formula & space group & theory & V/N [Å³/atom] \\
\hline
BiRhSr₄ & C2/c, no. 15 & r2SCAN & 37 \\
Bi₂Sr₃F & Pnma, no. 62 & r²SCAN+rVV10 & 33 \\